First-principles data

Formula  Symmetry  Functional  Remark  Magnetic moment per atom [μ_B/atom]
barium oxide (BaO)  I-43d  r²SCAN  -  0.0
ZnTaN2  P63mc  r²SCAN  the magnetic order is undecided  0.2
Pb3S  Pbcm  r2SCAN+rVV10  -  0.0
GdInO2  R-3m  r²SCAN  -  0.0
InTa3N6  R3  r²SCAN  -  0.0
Ca3NiSi6  P-3m1  GGA-PBEsol  -  0.0
VRuAs  P-62m  r²SCAN  -  0.0
PbHg2F6  P321  r²SCAN  -  0.0